We ran PBEsol on Co2PtNi6 [C2/m] and found that its formation energy from the elements is 0.0 eV per atom.